Computed values

Ba6Sb2AsN in P21/c by r2SCAN+rVV10 => K/G 2.46, longitudinal sound velocity vL 3.19 km s⁻¹, speed of sound (transverse waves) 1.64 km s⁻¹, mean acoustic wave velocity 1.83 km s⁻¹, ΘD 162 K, κL,min 0.32 W/(m K)
ZnGa7 in Fm-3m by DFT (r2SCAN) (remark: metallic, and in good metals electrons carry most of the heat) => K/G 10.1, longitudinal sound velocity vL 3.21 km s⁻¹, speed of sound (transverse waves) 0.95 km s⁻¹, mean acoustic wave velocity 1.08 km s⁻¹, ΘD 124 K, κL,min 0.42 W/(m K)
Bi1 Ni1 Te1 in No. 198 by DFT (r2SCAN) (remark: metallic, and in good metals electrons carry most of the heat) => K/G 1.85, longitudinal sound velocity vL 3.79 km s⁻¹, speed of sound (transverse waves) 2.13 km s⁻¹, mean acoustic wave velocity 2.37 km s⁻¹, ΘD 249 K, κL,min 0.56 W/(m K)
Al2 Ti1 V6 in No. 12 by DFT (r2SCAN) (remark: metallic, and in good metals electrons carry most of the heat) => K/G 1.80, longitudinal sound velocity vL 6.55 km s⁻¹, speed of sound (transverse waves) 3.70 km s⁻¹, mean acoustic wave velocity 4.12 km s⁻¹, ΘD 503 K, κL,min 1.3 W/(m K)
BaGdFe2O5 in Pmma by r2SCAN+U => K/G 2.26, longitudinal sound velocity vL 5.71 km s⁻¹, speed of sound (transverse waves) 3.01 km s⁻¹, mean acoustic wave velocity 3.37 km s⁻¹, ΘD 424 K, κL,min 1.2 W/(m K)
Ag4 Ga1 Sr2 Zn3 in No. 115 by DFT (r2SCAN) (remark: metallic, and in good metals electrons carry most of the heat) => K/G 4.07, longitudinal sound velocity vL 3.44 km s⁻¹, speed of sound (transverse waves) 1.48 km s⁻¹, mean acoustic wave velocity 1.67 km s⁻¹, ΘD 178 K, κL,min 0.46 W/(m K)
Ba3S4I2 in C2/c by r2SCAN+rVV10 => K/G 2.20, longitudinal sound velocity vL 3.49 km s⁻¹, speed of sound (transverse waves) 1.86 km s⁻¹, mean acoustic wave velocity 2.08 km s⁻¹, ΘD 193 K, κL,min 0.39 W/(m K)
Ba6 F1 Ge2 N1 in No. 14 by r2SCAN+rVV10 => K/G 1.86, longitudinal sound velocity vL 3.38 km s⁻¹, speed of sound (transverse waves) 1.89 km s⁻¹, mean acoustic wave velocity 2.11 km s⁻¹, ΘD 198 K, κL,min 0.40 W/(m K)
Ba1 La1 Mn1 Te4 in No. 11 by r2SCAN+rVV10 => K/G 1.90, longitudinal sound velocity vL 3.20 km s⁻¹, speed of sound (transverse waves) 1.78 km s⁻¹, mean acoustic wave velocity 1.98 km s⁻¹, ΘD 183 K, κL,min 0.36 W/(m K)
Au1 Pd1 Sb2 Sr2 in No. 187 by r2SCAN+rVV10 (remark: metallic, and in good metals electrons carry most of the heat) => K/G 2.07, longitudinal sound velocity vL 3.68 km s⁻¹, speed of sound (transverse waves) 2.00 km s⁻¹, mean acoustic wave velocity 2.23 km s⁻¹, ΘD 220 K, κL,min 0.47 W/(m K)
B4 Ho1 Re1 in No. 55 by DFT (r2SCAN) (remark: metallic, and in good metals electrons carry most of the heat) => K/G 1.18, longitudinal sound velocity vL 6.98 km s⁻¹, speed of sound (transverse waves) 4.40 km s⁻¹, mean acoustic wave velocity 4.84 km s⁻¹, ΘD 664 K, κL,min 1.9 W/(m K)
Ga1 Sn1 Ti4 in No. 187 by DFT (r2SCAN) (remark: metallic, and in good metals electrons carry most of the heat) => K/G 1.72, longitudinal sound velocity vL 5.89 km s⁻¹, speed of sound (transverse waves) 3.37 km s⁻¹, mean acoustic wave velocity 3.74 km s⁻¹, ΘD 432 K, κL,min 1.1 W/(m K)
YMoO3 in Pnma by r2SCAN+U => K/G 2.61, longitudinal sound velocity vL 6.70 km s⁻¹, speed of sound (transverse waves) 3.38 km s⁻¹, mean acoustic wave velocity 3.79 km s⁻¹, ΘD 487 K, κL,min 1.4 W/(m K)
As3 Ir1 La8 Te4 in No. 166 by r2SCAN+rVV10 (remark: metallic, and in good metals electrons carry most of the heat) => K/G 1.84, longitudinal sound velocity vL 3.94 km s⁻¹, speed of sound (transverse waves) 2.21 km s⁻¹, mean acoustic wave velocity 2.46 km s⁻¹, ΘD 232 K, κL,min 0.47 W/(m K)
Ba3 Mg4 Si4 in No. 71 by DFT (r2SCAN) (remark: metallic, and in good metals electrons carry most of the heat) => K/G 1.33, longitudinal sound velocity vL 5.04 km s⁻¹, speed of sound (transverse waves) 3.09 km s⁻¹, mean acoustic wave velocity 3.41 km s⁻¹, ΘD 343 K, κL,min 0.71 W/(m K)
Au1 Pd1 Ti3 in No. 107 by DFT (r2SCAN) (remark: metallic, and in good metals electrons carry most of the heat) => K/G 2.60, longitudinal sound velocity vL 4.87 km s⁻¹, speed of sound (transverse waves) 2.45 km s⁻¹, mean acoustic wave velocity 2.75 km s⁻¹, ΘD 321 K, κL,min 0.83 W/(m K)